CHOH adsorbed on Ir(111) precovered with 1.9 hfac per nm², 1.61 nm² cell, hfac: hexafluoroacetylacetonate / r²SCAN+rVV10//rev-vdW-DF2 (remark: the same calculation in rev-vdW-DF2 missed its lab check on clean surfaces) / reaction energy to form it from the gases CH4, H2O and H2: 0.75 eV
adsorbed CF on Rh(100) / rev-vdW-DF2 (remark: this method missed its lab check) / reaction energy to form it from the gases CH4, HF and H2: 0.91 eV